DFT results

unsupported (101) nanosheet comprising 6 cationic layers of t-Hf0.5Zr0.5O2 (P42/nmc), uncapped, 1×2 surface supercell, Hf and Zr each occupying every other cation plane, face indexed on a 3.6 × 3.6 × 5.2 Å lattice by r²SCAN+rVV10 (remark: not checked against measurements; the k-mesh can miss a band edge) => ionisation energy (face with the higher vacuum level) 7.29 eV, ionisation energy (face with the lower vacuum level) 7.26 eV, electron affinity (face with the higher vacuum level) 2.72 eV, electron affinity (face with the lower vacuum level) 2.68 eV, theoretical band gap (counting any surface states) 4.6 eV
freestanding (010)-oriented HfO2 thin film 12 cation layers thick, cut from the ferroelectric orthorhombic Pca2_1 phase, uncapped clean surfaces, c-axis polar by one-shot HSE06 on r²SCAN+rVV10 orbitals and geometries (remark: not checked against measurements; the k-mesh can miss a band edge) => ionisation energy (mean of both faces) 8.18 eV, electron affinity (mean of both faces) 2.67 eV, theoretical band gap (counting any surface states) 5.5 eV
freestanding anatase (I41/amd) TiO2 (101) slab with 4 cation layers, 2×1 supercell, 4 HF adsorbed on each surface per 39 Å² cell by r²SCAN+rVV10 (remark: not checked against measurements; some molecules are loosely bound and turn easily; sensitive to the arrangement of H; the k-mesh can miss a band edge) => ionisation energy (face with the higher vacuum level) 8.85 eV, ionisation energy (face with the lower vacuum level) 8.38 eV, electron affinity (face with the higher vacuum level) 6.03 eV, electron affinity (face with the lower vacuum level) 5.57 eV, theoretical band gap (counting any surface states) 2.8 eV
freestanding (101)-oriented ZrO2 thin film 4 cation layers thick, cut from the ferroelectric orthorhombic Pca2_1 phase, c as the polar axis, uptake of 3 H2O per surface plus transfer of 1 H⁺ from the positive to the negative surface, cell area 37 Å² by r²SCAN+rVV10 (remark: not checked against measurements; sensitive to the arrangement of H; the k-mesh can miss a band edge) => ionisation energy (polarization's positive face) 5.60 eV, ionisation energy (polarization's negative face) 5.96 eV, electron affinity (polarization's positive face) 1.08 eV, electron affinity (polarization's negative face) 1.44 eV, theoretical band gap (counting any surface states) 4.5 eV
unsupported (-111) nanosheet comprising 6 cationic layers of m-Hf0.5Zr0.5O2 (P21/c), Hf and Zr in alternate planes, bare, doped with 2 Gd for Hf and 1 O vacancy per 44 Å² cell, dopants in the second cation layer by one-shot HSE06 on r²SCAN+rVV10 orbitals and geometries (remark: not checked against measurements; includes a move of the O vacancy to the surface; the k-mesh can miss a band edge; 4f levels left out) => ionisation energy (face near the dopants) 7.22 eV, ionisation energy (far face) 7.56 eV, electron affinity (face near the dopants) 1.94 eV, electron affinity (far face) 2.29 eV, theoretical band gap (counting any surface states) 5.3 eV